Computed values

## SrMo2Ge2C (space group P4/mmm)
r²SCAN results
field gradient Vzz (Sr): -4.75 ×10²¹ V/m²
field gradient's asymmetry (Sr): 0.00
quadrupole coupling size (Sr): 35.0 MHz
highest NQR line (Sr): 5.83 MHz
field gradient Vzz (Mo): 17.4 ×10²¹ V/m²
field gradient's asymmetry (Mo): 0.68

## Tl2PbUBr8 (space group No. 2)
r2SCAN+U results
field gradient Vzz (Tl): 13.2 ×10²¹ V/m²
field gradient's asymmetry (Tl): 0.49
field gradient Vzz (Pb): -26.9 ×10²¹ V/m²
field gradient's asymmetry (Pb): 0.33

## C15H13ClN4O2 (space group No. 2)
r2SCAN+rVV10 results
field gradient Vzz (Cl): 34.9 ×10²¹ V/m²
field gradient's asymmetry (Cl): 0.16
quadrupole coupling size (Cl): 69.0 MHz
highest NQR line (Cl): 34.6 MHz

## CsBa2UO5 (space group Immm)
r2SCAN+U results
field gradient Vzz (Cs): 16.0 ×10²¹ V/m²
field gradient's asymmetry (Cs): 0.28
quadrupole coupling size (Cs): 1.33 MHz
highest NQR line (Cs): 0.282 MHz
field gradient Vzz (Ba): 9.79 ×10²¹ V/m²
field gradient's asymmetry (Ba): 0.29

## Ti6Mo5Ni (space group No. 65)
r²SCAN results
field gradient Vzz (Ni): 0.63 ×10²¹ V/m²
field gradient's asymmetry (Ni): 0.00
quadrupole coupling size (Ni): 2.46 MHz
highest NQR line (Ni): 1.23 MHz

## LiY4S5 (space group No. 87)
r²SCAN results
field gradient Vzz (Li): -0.02 ×10²¹ V/m²
field gradient Vzz (Y): 0.52 ×10²¹ V/m²
field gradient's asymmetry (Y): 0.51

## MnScCl6 (space group C2)
r2SCAN+U+rVV10 results
field gradient Vzz (Mn): 5.45 ×10²¹ V/m²
field gradient's asymmetry (Mn): 0.04
quadrupole coupling size (Mn): 43.5 MHz
highest NQR line (Mn): 13.0 MHz
field gradient Vzz (Sc): -1.23 ×10²¹ V/m²
field gradient's asymmetry (Sc): 0.57

## BiScS3 (space group No. 11)
r2SCAN+rVV10 results
field gradient Vzz (Bi): 20.4 ×10²¹ V/m²
field gradient's asymmetry (Bi): 0.26
quadrupole coupling size (Bi): 208 MHz
highest NQR line (Bi): 34.4 MHz
field gradient Vzz (Sc): 0.83 ×10²¹ V/m²
field gradient's asymmetry (Sc): 0.93

## PbFCl-type CaClF
r²SCAN results
field gradient Vzz (Ca): 0.79 ×10²¹ V/m²
field gradient's asymmetry (Ca): 0.00
quadrupole coupling size (Ca): 0.775 MHz
highest NQR line (Ca): 0.166 MHz
field gradient Vzz (Cl): -2.21 ×10²¹ V/m²
field gradient's asymmetry (Cl): 0.00

## LaTaNbGe2 (space group No. 119)
r²SCAN results
field gradient Vzz (Ge): 9.13 ×10²¹ V/m²
field gradient's asymmetry (Ge): 0.04
quadrupole coupling size (Ge): 43.3 MHz
highest NQR line (Ge): 7.21 MHz

## Ti2VO6 (space group P42/mnm)
r2SCAN+U results
field gradient Vzz (Ti): 1.96 ×10²¹ V/m²
field gradient's asymmetry (Ti): 0.14
quadrupole coupling size (Ti): 11.7 MHz
highest NQR line (Ti): 2.51 MHz
field gradient Vzz (V): 8.54 ×10²¹ V/m²
field gradient's asymmetry (V): 0.02

## Sc4O5 (space group I4/m)
r²SCAN results
field gradient Vzz (Sc): -1.20 ×10²¹ V/m²
field gradient's asymmetry (Sc): 0.82
quadrupole coupling size (Sc): 6.40 MHz
highest NQR line (Sc): 1.27 MHz

## Bi2FeTiO6 (space group No. 6)
r2SCAN+U results
field gradient Vzz (Fe): 15.3 ×10²¹ V/m²
field gradient's asymmetry (Fe): 0.04
field gradient Vzz (Ti): -0.72 ×10²¹ V/m²
field gradient's asymmetry (Ti): 0.59
quadrupole coupling size (Ti): 4.32 MHz
highest NQR line (Ti): 0.892 MHz

## TaV5Ir2 (space group P-4m2)
r²SCAN results
field gradient Vzz (Ta): 21.5 ×10²¹ V/m²
field gradient's asymmetry (Ta): 0.00
quadrupole coupling size (Ta): 1650 MHz
highest NQR line (Ta): 354 MHz

## PrSi2 (space group No. 141)
r²SCAN results
field gradient Vzz (Si): -2.71 ×10²¹ V/m²
field gradient's asymmetry (Si): 0.90

## SrPd5P3 (space group No. 63)
r²SCAN results
field gradient Vzz (Sr): 2.06 ×10²¹ V/m²
field gradient's asymmetry (Sr): 0.31
quadrupole coupling size (Sr): 15.2 MHz
highest NQR line (Sr): 2.52 MHz

## Gd2BiAuO6 (space group No. 2)
r²SCAN results
field gradient Vzz (Gd): -6.95 ×10²¹ V/m²
field gradient's asymmetry (Gd): 0.47
quadrupole coupling size (Gd): 213 MHz
highest NQR line (Gd): 111 MHz
field gradient Vzz (Bi): 22.6 ×10²¹ V/m²
field gradient's asymmetry (Bi): 0.23

## hR24-WB3
r²SCAN results
field gradient Vzz (W): 7.04 ×10²¹ V/m²
field gradient's asymmetry (W): 0.00
field gradient Vzz (B): 0.64 ×10²¹ V/m²
field gradient's asymmetry (B): 0.28
quadrupole coupling size (B): 0.630 MHz
highest NQR line (B): 0.319 MHz

## SrScGa (space group No. 129)
r²SCAN results
field gradient Vzz (Sr): -4.55 ×10²¹ V/m²
field gradient's asymmetry (Sr): 0.00
quadrupole coupling size (Sr): 33.6 MHz
highest NQR line (Sr): 5.60 MHz
field gradient Vzz (Sc): 2.28 ×10²¹ V/m²
field gradient's asymmetry (Sc): 0.00

## K3CaCe2O6 (space group No. 12)
r2SCAN+U results
field gradient Vzz (Ca): 2.89 ×10²¹ V/m²
field gradient's asymmetry (Ca): 0.04
quadrupole coupling size (Ca): 2.85 MHz
highest NQR line (Ca): 0.610 MHz

## LaCe3Pr2N6 (space group No. 12)
r²SCAN results
field gradient Vzz (La): -6.07 ×10²¹ V/m²
field gradient's asymmetry (La): 0.29
quadrupole coupling size (La): 30.3 MHz
highest NQR line (La): 6.43 MHz

## Ag2Au5Zn2In (space group P4/mbm)
r²SCAN results
field gradient Vzz (Ag): 4.29 ×10²¹ V/m²
field gradient's asymmetry (Ag): 0.78
field gradient Vzz (Zn): 3.94 ×10²¹ V/m²
field gradient's asymmetry (Zn): 0.68
quadrupole coupling size (Zn): 11.6 MHz
highest NQR line (Zn): 3.24 MHz

## LaAgTa2O7 (space group No. 119)
r²SCAN results
field gradient Vzz (Ag): 1.60 ×10²¹ V/m²
field gradient's asymmetry (Ag): 0.00
field gradient Vzz (La): 3.16 ×10²¹ V/m²
field gradient's asymmetry (La): 0.00
quadrupole coupling size (La): 15.7 MHz
highest NQR line (La): 3.37 MHz

## C15H13ClN2S (space group No. 2)
r2SCAN+rVV10 results
field gradient Vzz (S): -27.0 ×10²¹ V/m²
field gradient's asymmetry (S): 0.64
quadrupole coupling size (S): 45.3 MHz
highest NQR line (S): 24.1 MHz
field gradient Vzz (Cl): 34.3 ×10²¹ V/m²
field gradient's asymmetry (Cl): 0.12